SiH2Cl2_ad → SiH2Cl_ad + Cl_ad on δ-Ni2Si (100) (Ni-terminated, axes b < a < c) | RPBE//rev-vdW-DF2 (remark: not checked against measurements) | reaction energy with each species adsorbed separately -0.37 eV
bond-breaking step that turns adsorbed CH3CH(CH3)NCCHN into adsorbed CH3C(CH3)NCCHN plus hydrogen adatom on Al/Co-terminated CoAl(110) | RPBE//rev-vdW-DF2 (remark: not checked against measurements) | reaction energy with each species adsorbed separately -0.50 eV
Si, Cr at an interstitial site (Cr_i), charge state +1, 5 unpaired electrons, free-carrier scattering neglected, defect concentration 1 × 10²⁰ cm⁻³ | PBEsol (partly with r2SCAN force constants) + T-matrix and Boltzmann transport (remark: the same calculation in r2SCAN missed its lab check on dopants that give free carriers; leaves out scattering by the defect's spin or reorientation) | lattice thermal conductivity (T = 300 K, boundary mean free path Λ_b = 20 nm) 11.6 W m-1 K-1 | lattice thermal conductivity (T = 300 K, boundary mean free path Λ_b = 100 nm) 21.6 W m-1 K-1 | lattice thermal conductivity (T = 300 K, boundary mean free path Λ_b = 1000 nm) 36.3 W m-1 K-1
amorphous Al2O3 with 7.2 F per nm², reaction AlCl* + F* + SiCl4(g) → AlCl2* + SiFCl3(g) at a top Al atom (originally bonded to 2 O and 2 F), 1.11 nm² cell | ωB97M-V//r2SCAN+rVV10 (remark: not checked against measurements; a state may be metastable; one patch of a glass that a learned potential made; the surface is metastable, as it has a lower form) | ΔE_rxn for the ligand-uptake step -0.16 eV
OH adsorbed on hydroxylated monoclinic HfO2(-111), with 2.3 terminal OH and 2.3 bridging OH per nm², undissociated, 0.76 molecules/nm² | r2SCAN+rVV10 | energy cost of deforming the surface to its adsorbed geometry 2.69 eV | E(adsorbate in adsorbed geometry) − E(relaxed free adsorbate) 0.00 eV | interaction term of the adsorption energy, with adsorbate and surface in their deformed geometries -4.47 eV | non-local van der Waals contribution to the adsorption energy -0.17 eV | change in zero-point energy upon adsorption 0.16 eV | ω_max of the adsorbate (harmonic) 3795 cm⁻¹
fluorinated monoclinic ZrO2(-111), with 18.0 F per nm², etch step *ZrF5 + *O + HF(g) + HF(g) → *ZrF5-F + *O-H + HF(g) (HF splitting its H-F bond over ZrF5 and O, with a second HF as the proton's relay), computational cell spanning 1.33 nm² in the surface plane | RPBE//r2SCAN+rVV10 (remark: not checked against measurements; the surface is metastable, as it has a lower form) | co-adsorption energy of the two reactant molecules (negative if bound) 0.02 eV
the Σ5 (430)/(100)[001] asymmetric tilt grain boundary in fcc Ir | r2SCAN (remark: this method missed its lab check) | grain boundary energy per unit area 1.814 J/m^2 | area-normalised excess volume 0.43 Å
aqueous [Ag(H2O)4]⁺, tetrahedral, singlet | B3LYP-D4/C-PCM with 12 explicit outer waters | mean bond length ⟨Ag–O_w⟩ 2.444 Å | number of hydrogen bonds donated to outer-sphere water molecules 8 | number of H-bonds accepted by the solute from the outer waters 4
Ge(100)-(2×1) with one OH and one H per dimer, all OH on the same side of the dimer row, reaction O-H* + BCl3 → O-BCl2* + HCl (first ligand exchange), cell cross-section 1.28 nm² parallel to the surface | transition-state theory on ωB97M-V//r2SCAN+rVV10 with a CCSD(T) cluster correction (remark: r2SCAN+rVV10 missed its lab check on barriers) | log10(rate/s⁻¹) per free site from the gas at 1 Torr, 400 °C 4.0 | log10 of the surface reaction rate constant in s⁻¹, starting from the adsorbed state, at 100 °C -0.7 | log10 of the surface reaction rate constant in s⁻¹, starting from the adsorbed state, at 200 °C 2.3 | log10 of the surface reaction rate constant in s⁻¹, starting from the adsorbed state, at 300 °C 4.3 | log10 of the surface reaction rate constant in s⁻¹, starting from the adsorbed state, at 400 °C 5.7
F occupying the oxygen site in amorphous 4:2:3 In-Ga-Zn oxide, averaged over sites, Fermi level at E_C, chemical potentials from ½F2 and ½O2 | HSE06 (remark: a learned potential made the glass; not checked against measurements) | E_form, charge state +1 -1.02 eV
gas-phase ion-pair formation e⁻ + Sc(SiMe3)Cl2 → ScCl2⁻ + SiMe3⁺ + e⁻ | ωB97M-V//ωB97X-D3(BJ) (remark: not checked against measurements) | 0 K thermochemical threshold energy 6.75 eV
amorphous SiO2 surface bearing 4.1 OH per square nanometre, etch step (*O)2SiF2 + HCl(g) → (*O)SiClF2 + *OH (HCl breaking the Si-O back bond), bonded neighbors of one Si in the initial state: F (1.58 Å), F (1.58 Å), O (1.59 Å), O (1.61 Å), lateral cell area 1.45 nm² | ωB97M-V//r2SCAN+rVV10 with a CCSD(T) cluster correction (remark: not checked against measurements; one patch of a glass that a learned potential made; one site of one small amorphous model; the reference surface relaxed to a lower form; the surface is metastable, as it has a lower form) | adsorption energy E_ads prior to reaction, with negative values for exothermic adsorption -0.31 eV | reaction energy ΔE_r from the isolated reactants to the product 0.33 eV
wurtzite Al0.75Sc0.25N doped with Hf (6.25% of cation sites), charge-compensated by cation vacancies (2.08% of cation sites), (0001) film, ε_xx = ε_yy = -3%, single SQS cell (Al32Sc12Hf3N48) | r2SCAN+rVV10 | calculated density 4.063 g/cm^3 | effective polar phonon frequency for E ⊥ c 632 cm⁻¹ | effective polar phonon frequency for E ∥ c 496 cm⁻¹
the reaction C2H2* → 2 CH* on Al-terminated Al3Ti(110) | RPBE//rev-vdW-DF2 | barrier height from the adsorbed reactant to the transition state 0.74 eV | energy of the activated complex relative to the reactant in the gas phase -0.75 eV
OH adsorbed on bare Ti(0001), coverage 0.84 per nm², reacted: split into O (on Ti) and H (on Ti), 1 O-H bond opened | r2SCAN+rVV10 (remark: this method missed its lab check; the slab's magnetism is unchecked; the slab's magnetism is probably much exaggerated; other products may be lower) | energy change on reactive adsorption of the gas-phase molecule (negative if exothermic) -7.20 eV
the sublimation Zn2(C10H24N3O)2(Et)2(s) → Zn2(C10H24N3O)2(Et)2(g) (C10H24N3O has SMILES CN(C)CC([O-])(CN(C)C)CN(C)C), molecular crystal, space group P-1, 1 formula unit per primitive cell | rev-vdW-DF2 (remark: this method missed its lab check on differences between like compounds; probably too high, as the crystal has no thermal expansion or disorder) | ΔS_subl (T = 298 K, P = 1 bar) 292 J/(mol K)